Simulation summary

formula, theory, remark, Em of the substitutional Ni–Cu vacancy pair [eV]
nickel volume diffusion in crystalline fcc copper, DFT (r2SCAN), this method missed its lab check, 1.14